Within r²SCAN, anatase-type tin dioxide (uniaxial strain ∥ [001]: +3%) is found to have a calculated E_gap of 2.40 eV. In experiments on SnO2 (phase not stated), the band gap is 3.5 eV (approximate value, undoped n-type).
Within PET-MAD-S 1.6 (machine-learned potential), Co3Ru3WTa (P4mm) ((001) in-plane biaxial strain of +0.75%) is found to have an average volume per atom of 13.1 A^3/atom.
Mo2ZrHfN4 (P-6m2) was studied in PBEsol, where its density of states N(E) averaged over approximately EF ± 0.4 eV equals 0.289 states/eV per atom.
Within HSE06, HfGe3O8 (Immm) is found to have a calculated Eg^dir of 3.095 eV.
Re7VGeSi13 (Cm) was studied in PBE, where its enthalpy of formation equals -0.34 eV/atom.
Ga3AlP4 (P3m1) was studied in HSE06@PBE, where its calculated E_gap equals 2.16 eV.
PtSeTe (P-3m1) (P-3m1-ordered, unlike-pair fraction 50%) was studied in r²SCAN+D3(BJ), where its unit-cell edge length a equals 3.903 Å, its length of lattice vector c equals 10.20 Å, its calculated density equals 9.912 g cm⁻³ and its average nearest-neighbor distance equals 2.613 Å.
Fe2RuTiO6 (R3) was studied in PBE, where its calculated density equals 5.663 g cm⁻³, its average nearest-neighbor distance equals 1.937 Å, its unit-cell edge length a equals 5.042 Å, its length of lattice vector c equals 14.25 Å and its average Ti-site bond length (6 nearest neighbors) equals 2.003 Å.